Compound	Symmetry	System	Method	Remark	Result
low-density amorphous structure of InGaZnO$_4$ at 5.24 grams per cubic centimetre	-	In atom (bonded to 6 O at 2.05 to 2.50 Å), defect-free, melt-quenched sample 8	r2SCAN meta-GGA	such values missed their lab check, which had only other elements; a learned potential made the glass	C_Q(¹¹⁵In) 319 MHz; EFG asymmetry parameter η 0.64
Hf$_{0.5}$Zr$_{0.5}$O$_2$:Ce (Pca2₁, Ce on 18.8% of cation sites)	-	fully relaxed Hf$_{13}$Zr$_{13}$Ce$_6$O$_{64}$ supercell, one special quasi-random structure	r2SCAN+rVV10	not checked against measurements	Hill-averaged bulk modulus 215 GPa; G$_{VRH}$ 98 GPa
the product complex of the gas-phase reaction HfI4 + SiCl(OSiH3)3 → HfClI3 + SiI(OSiH3)3	-	singlet; second reactant: a molecular model of a chloride; surface modeled: silica	ωB97X-D3(BJ)	-	entropy minus the summed entropies of the isolated reactants, all at 1 bar and 298 K -213.4 J/(mol K); bond length d_Hf–O of the additional bond between the two reacting species 2.32 Å; Mayer bond order of the additional Hf–O bond between the two reactants 0.27; Hirshfeld charge of the first reactant fragment 0.06 e
initially bare monoclinic HfO2(-111), after replacing 3.1 O per nm² by 2 Cl each	-	reaction O(surface) + 2 HCl(g) → 2 Cl(surface) + H2O(g), 1.31 nm² cell	RPBE//r2SCAN+rVV10	not checked against measurements	mean differential reaction energy over the range from zero to this coverage -0.77 eV; interval-averaged reaction energy (coverage from 1.5/nm² to the current coverage) -0.30 eV
polar orthorhombic (Pca21) Hf0.5Zr0.5O2 with Ga on 6.25% of the cation sites and compensating vacancies on 1.56% of the O sites	-	(001) film at -1% biaxial strain, one quasi-random Hf15Zr15Ga2O63 cell	DFT (PBEsol)	not checked against measurements	lattice parameter a 5.183 Å; b-axis lattice parameter 4.973 Å; cell length c 5.086 Å
SiO$_2$(101) surface (α-cristobalite) bearing 4.9 OH/nm² as single silanols	-	reaction O-MoCl4* + H2S → O-MoCl3(SH)* + HCl (co-reactant's ligand exchange; following O-H* + MoCl5 → O-MoCl4* + HCl; the grafted Mo is bonded to one O of the surface), cell cross-section 1.63 nm² parallel to the surface	transition-state theory on r2SCAN+rVV10	this method missed its lab check on barriers; the products lie above the transition state	log10 r (r in s⁻¹ per free site), from the gas phase at 1 Torr and 100 °C 1.5; log10 r (r in s⁻¹ per free site), from the gas phase at 1 Torr and 200 °C 1.5; log10 r (r in s⁻¹ per free site), from the gas phase at 1 Torr and 300 °C 1.5; log10 r (r in s⁻¹ per free site), from the gas phase at 1 Torr and 400 °C 1.6; log10[k(100 °C)/s⁻¹], starting from the adsorbed state 3.4; log10[k(200 °C)/s⁻¹], starting from the adsorbed state 5.4
elementary step CH$_2$C* → CH$_2$* + C* on HfN(100) with mixed Hf/N termination	-	-	optB88-vdW//rev-vdW-DF2	the same calculation in rev-vdW-DF2 missed its lab check; the program warned about an electronic state; the barrier may be too low, as DFT didn't follow the whole path	energy barrier for the surface reaction from the adsorbed initial state 1.58 eV
H-covered Si(001)-(2×1) with unrebonded SB step edges, apart from the reacting sites	-	reaction SiHCl3(g) → SiCl3* + H* (dissociative adsorption) at two neighbouring atoms of a step's edge (bare Si and bare Si), cell cross-section 4.73 nm² parallel to the surface	r2SCAN+rVV10	not checked against measurements	adsorption energy of the reactant before it reacts (negative values mean binding) -0.38 eV; E$_{rxn}$ (product vs. separated reactants) -2.18 eV
wurtzite ZnO containing 8.33 at.% calcium relative to total cations	-	(0001) film, equibiaxial strain 0%, one SQS realization, cell contents Zn$_{44}$Ca$_4$O$_{48}$	r2SCAN meta-GGA	not checked against measurements	static relative permittivity ε$_r$ normal to c at constant strain 8.63; clamped static relative permittivity along the c axis 9.78
diamond-cubic Ge	Fd$\bar{3}$m	H interstitial, defect charge -1, carrier-phonon scattering not included	HSE06 (partly with r2SCAN force constants) + T-matrix and Boltzmann transport	the same calculation in r2SCAN missed its lab check on dopants that give free carriers; from a small supercell, whose images affect the defect strongly	defect concentration at which κ$_{latt}$(300 K) is 10% below its defect-free value 2e+19 per cm³; defect concentration at which κ$_{latt}$(300 K) is 50% below its defect-free value 3.9e+20 per cm³
bixbyite In$_2$O$_3$	-	O self-interstitial, charge -1, spin 1/2, about C1 symmetry, nucleus: In with 7 O at 2.15 to 2.42 Å, 2.15 Å from the atom with the most spin	DD-PBE0 on HSE06 geometries	this charge is never the stable one	e²Qq/h of ¹¹⁵In 152 MHz; Voronoi spin population of the atom -0.007 electrons
Ti2Rh	I4/mmm	(001) top surface, current along [100], single crystal with fully diffuse surfaces	r2SCAN + a Boltzmann size-effect model	not checked against measurements; its bulk resistivity comes from a calculation that missed its lab check	square-wire resistivity at 295 K and 5 nm linewidth 38.0 uOhm cm; square-wire resistivity at 295 K and 10 nm linewidth 22.8 uOhm cm; square-wire resistivity at 295 K and 20 nm linewidth 15.2 uOhm cm
dissociative ionization of gaseous CF$_3$SO$_3$H into CF$_2$SO$_2$OH + F⁺ + 2 e⁻ by electron impact	-	parent molecule: trifluoromethanesulfonic acid	PBE0-D3(BJ)//ωB97X-D3(BJ)	not checked against measurements	0 K thermochemical limit for the reaction 22.50 eV
amorphous Si3N4 with 4.3 NH2 and 4.3 NH per nm²	-	etch step (*N)3Si(NH2) + HF(g) + HF(g) → (*N)2SiF(NH2) + *NH + HF(g) (HF breaking the Si-N back bond, with a second HF as the proton's relay), at a site where one Si atom starts bonded to N at 1.73, N at 1.73, N at 1.79, N at 1.79 Å, 1.16 nm² cell	r2SCAN+rVV10	its edge-sharing tetrahedra may be unusually reactive; one patch of a glass that a learned potential made; one site of one small amorphous model; the surface is metastable, as it has a lower form	equilibrium length of the newly formed Si-F bond in the optimized product structure 1.61 Å; equilibrium length of the newly formed N-H bond in the optimized product structure 1.01 Å
the reaction cyclo[C(CH2CH3)(SiCl)CHCHCHCH]* → (EtCp)* + SiCl* on Si-terminated CoSi2(111)	-	-	r2SCAN+rVV10//rev-vdW-DF2	the same calculation in rev-vdW-DF2 missed its lab check	energy barrier for the surface reaction from the adsorbed initial state 1.06 eV
AlN	P63mc	ordered alloy with S on 1 of 8 N sites, wurtzite structure, neutral Al8N7S cell of symmetry P3m1, in shear on (10-10) along [-12-10], other stresses relaxed	r2SCAN meta-GGA	run without spin, though a magnetic state lies lower at the highest stress	true shear stress at a shear strain of 1.4% 1.65 GPa; true shear stress at a shear strain of 3.5% 4.08 GPa; true shear stress at a shear strain of 7% 7.95 GPa; true shear stress at a shear strain of 10.5% 11.4 GPa; true shear stress at a shear strain of 14% 14.3 GPa; true shear stress at a shear strain of 17.5% 16.5 GPa
reaction CH* → C* + H* on Al/Sc-terminated Al3Sc(111) precovered with 13.8 Al per nm²	-	1.16 nm² of surface per periodic cell	RPBE//rev-vdW-DF2	not checked against measurements	ΔE of reaction with adsorbates at infinite separation 0.81 eV
reaction H2* + Cl* → HCl* + H* on Rh(111) precovered with 6.0 I per nm²	-	1.01 nm² of surface per periodic cell	harmonic transition-state theory on r2SCAN+rVV10//rev-vdW-DF2	the same calculation in rev-vdW-DF2 missed its lab check on clean surfaces' barriers; DFT didn't follow the whole path; the slab's lower magnetic state isn't used	log10(k$_f$/s⁻¹) at 200 °C, per site at unit coverages -0.9; log10(k$_f$/s⁻¹) at 300 °C, per site at unit coverages 1.4; log10(k$_f$/s⁻¹) at 400 °C, per site at unit coverages 3.1; log10 k$_b$ (s⁻¹ per site, unit coverages) at 300 °C 4.9
Ge-doped layered hexagonal AlN with charge-compensating cation vacancies (Ge on 6.25%, vacancies on 2.08% of cation sites), layers held flat	-	fully relaxed Al$_{44}$Ge$_3$N$_{48}$ supercell, one special quasi-random structure	DFT-LDA	not checked against measurements	relative energy with respect to the wurtzite phase 187.6 meV per formula unit
polar orthorhombic (Pca21) HfO2 with Sr on 3.12% of the cation sites and compensating vacancies on 1.56% of the O sites	-	(111) film at +3% biaxial strain, one quasi-random Hf31SrO63 cell, uniform polarization reversal with the polar and spacer layers swapping roles	r2SCAN+rVV10	-	mean anion travel with respect to the cation sublattice 0.467 Å; path-averaged Z* per anion -1.93 e
Ni$_3$Sn	Pmmn	r²SCAN meta-GGA geometry, axes labelled b, c, a from longest to shortest	r2SCAN + SOC + Boltzmann transport with a constant relaxation time	the same calculation in r2SCAN missed its lab check on Hall coefficients for a constant mean free path; the mean Hall coefficient's sign depends on the scattering that is assumed	ordinary Hall coefficient R$_0$ at 295 K in a weak field parallel to a (negative for electron-like carriers) 0.171 ×10⁻¹⁰ m³/C; initial slope dρ_H/dB of the ordinary Hall resistivity for B ∥ b at 295 K (negative if electron-like) -0.167 ×10⁻¹⁰ m³/C; R$_H$ (ordinary, B → 0, B ∥ c, T = 295 K, negative if electron-like) 0.671 ×10⁻¹⁰ m³/C; 295 K ordinary Hall coeff. (low field, avg. over directions, − for electrons, + for holes) 0.225 ×10⁻¹⁰ m³/C
3C-SiC	F-43m	interstitial W, with the pure elements as reservoirs	HSE06 hybrid DFT	a lower state may be missing; a hybrid suits this metal reservoir poorly; not checked against measurements	E$_{form}$ at the VBM (q = 0) 10.72 eV
ZB GaAs	-	defect pair of Cu incorporated on the Ga sublattice and a vacant As site, lowest-energy configuration for each charge state	HSE06 hybrid DFT	-	algebraically smallest eigenvalue of P$_{ij}$, the elastic dipole tensor, in the -1 charge state with E$_F$ at the valence-band edge (positive if the crystal expands) -12.4 eV; elastic dipole tensor, middle principal component, q = -1, E$_F$ at VBM, positive if the defect expands the lattice -5.1 eV; maximum eigenvalue of the elastic dipole tensor P$_{ij}$ for q = -1 and E$_F$ = E$_{VBM}$ (positive = expansive) -1.6 eV
SiF$_4$ on the bare (110) surface of rutile SnO$_2$	-	undissociated, 0.78 molecules/nm²	r2SCAN+rVV10	at best metastable, as a reacted form is lower in r2SCAN+rVV10	deformation energy of the surface 0.42 eV; deformation energy of the adsorbate 2.15 eV; E$_{int}$ between the deformed adsorbate and surface -3.55 eV; dispersion component of the adsorption energy from the nonlocal correlation functional -0.29 eV; change in zero-point vibrational energy on adsorption 0.02 eV; highest adsorbate harmonic frequency 986 cm^-1
a-Ta$_2$O$_5$ (4.7 OH/nm²) after the reaction O-H* + Ru(tmm)(CO)$_3$ → O-Ru(CO)$_3$(tmm·H)*	-	reaction Ru(CO)3(tmm·H)* + H2 → RuH(CO)3(tmm·H)* + H* (with that H on an atom that held the fragment, and then RuC7H8O3 leaves to the gas), 1.27 nm² supercell, gas pressure 10 Pa	transition-state theory on ωB97M-V//r2SCAN+rVV10	not checked against measurements; one patch of a glass that a learned potential made; the slab has a lower form	Arrhenius activation energy of the reaction from the adsorbed state at 250 °C 1.12 eV; log k (base 10, k in s⁻¹) for the surface reaction from the adsorbed state at 250 °C 0.5; log10(k_−1/s⁻¹) for the reverse step at 250 °C -1.0; −k$_B$ d ln k$_{des}$/d(1/T) of the gaseous product at 250 °C 1.04 eV; log10 of the rate coefficient for desorption of the gaseous product in s⁻¹ at 250 °C 9.2; log10 of the reaction probability at 250 °C -9.2
aqueous cleavage of the Si-O bond of Si-OH at a corner of the cage Si4O6, whose other corners bear H (a cluster model of SiO2) by F⁻	-	associative pathway, 3 additional explicit waters, etchant concentration 1 mol/L	LC-ωPBE-D3(BJ)/SMD//B3LYP-D4	this method missed its lab check	free energy of the pre-reaction complex with respect to the isolated reactants at 25 °C 16.5 kJ/mol; ΔG$_{TS1}$ relative to the sum of the isolated reactants (Si–F bond making, T = 25 °C) 40.9 kJ/mol; free-energy difference at 25 °C (first intermediate, an adduct, minus separated reactants) 5.8 kJ/mol; relative free energy of TS2 at 25 °C (Si-O bond formation, separated reactants taken as zero) 28.3 kJ/mol; ΔG(IM2) relative to isolated reactants (adduct, T = 25 °C) 20.0 kJ/mol; TS3 Gibbs energy vs. free reactants (3 H transfers, 25 °C) 49.4 kJ/mol
interstitial O in a stack of amorphous Al2O3 between Mo(110) electrodes with 6.2 more O per nm²	-	1.4 Å from the electrode's outer plane at interface 1, 8.9×10¹³ per cm²	DFT (PBEsol)	one site in one model; the defect moves or rebonds away from this site; only its sign was checked against measurements	shift of the metal/oxide barrier for electrons (positive toward higher effective work function) 0.26 eV
a-Al$_2$O$_3$ (7.2 OH/nm²)	-	reaction Mo(CO)6 → Mo(CO)5* + CO at a full inhibitor layer of hexanethiol (bound by HexSH + OH* → C6H13S* + H2O; 4.5 per nm²), 1.11 nm² supercell, gas pressure 10 Pa	transition-state theory on ωB97M-V//r2SCAN+rVV10	not checked against measurements; from a constrained structure, not a true saddle; one patch of a glass that a learned potential made; the final products' energy is unknown; the slab has a lower form; with estimated vibrations	log10 of the site-normalized net reaction rate in s⁻¹ at 150 °C, with competing channels neglected -56.4; log10 of the site-normalized net reaction rate in s⁻¹ at 250 °C, with competing channels neglected -45.7; log10 of the site-normalized net reaction rate in s⁻¹ at 350 °C, with competing channels neglected -38.4
HF(ads) on hex. MoSi$_2$(10$\bar{1}$1) (Si-term.)	-	-	detailed balance with unit sticking on rev-vdW-DF2	this method missed its lab check on binding energies	log10(k$_d$/s⁻¹) for desorption at 200 °C 11.6; log10(k$_d$/s⁻¹) for desorption at 300 °C 11.9; log10(k$_d$/s⁻¹) for desorption at 400 °C 12.1
the gas-phase reaction GeH3(NEt2) → GeH4 + EtN=CHMe	-	-	CCSD(T)//PBE0-D3(BJ)	not checked against measurements	enthalpy of reaction at 298 K 64.3 kJ/mol
adsorbed Al(CH$_3$)ClF on Al-terminated Al$_3$Ti(110)	-	-	r2SCAN+rVV10//rev-vdW-DF2	the same calculation in rev-vdW-DF2 missed its lab check	E$_{ad}$ (negative = bound) -1.99 eV; reaction energy of formation from solid aluminum and the gases CH$_4$, HCl, HF and H$_2$ -3.77 eV
rocksalt-structured AlN with 16.7% of its cation sites taken by Mg and 8.33% by Ta	-	fully relaxed Al$_{36}$Mg$_8$Ta$_4$N$_{48}$ supercell, one special quasi-random structure	DFT-LDA	not checked against measurements	lattice parameter a 4.100 Å